Within r²SCAN, CaNiIn4 (Cmcm) (remark: not checked against measurements) is found to have a ħ²ω_p² (Drude, E ∥ a) of 36.0 eV², a (ħω_p,b)² of 17.8 eV² and a c-axis Drude plasma energy squared of 24.5 eV².